First-principles data

When neutral Va_Hf in Hf6N2O in P-31m (27-atom supercell, referenced to the pure elements) is calculated with r²SCAN, the formation energy is 3.53 eV.